DFT results

| crystal | space group | system | method | a [Å] | c-axis lattice parameter [Å] | crystal density [g/cm³] | ⟨dNN⟩ [Å] | shortest bond length from Ir to its first coordination sphere [Å] | distance from iridium to the furthest atom in its first coordination sphere [Å] |
|---|---|---|---|---|---|---|---|---|---|
| Sc3IrZn2 | I4/mmm | +1% biaxial strain in the (001) plane | r2SCAN | 4.694 | 19.53 | 7.067 | 2.828 | 2.808 | 2.865 |